First-principles data

[rev-vdW-DF2] (101)-oriented alpha-cristobalite SiO2 with 4.9 Q3 Si-OH surface sites per nm², band of the Si-O stretch of OH bonded to Si (the lower in wavenumber of 2 such; 3 modes per cell) at the reacting site after the step Ge-O-H* + HfCl4 → Ge-O-HfCl3* + HCl (earlier: GeCl4 binds at O-H and loses Cl as HCl, then H2O replaces the grafted group's Cl with OH, releasing HCl (three times)), slab model with a cell area of 1.6 nm² (remark: such values missed their lab check in r2SCAN+rVV10; the product may have lower forms): harmonic wavenumber (intensity-weighted mean) = 887 cm-1